First-principles data

Calculations on orthorhombic Cr2STe2 in Pbcn, no. 60 with r²SCAN+rVV10 yield an average volume per atom of 22 Å³/atom.

With r²SCAN, we obtain for monoclinic La2N3Sc in P21/m, no. 11 an average volume per atom of 16 Å³/atom.

With r²SCAN, we obtain for K14(Se3)(PO4)4 in P1 an average volume per atom of 19 Å³/atom.

Calculations on monoclinic MnS2Sn in C2/c, no. 15 with r²SCAN+rVV10 yield an average volume per atom of 23 Å³/atom.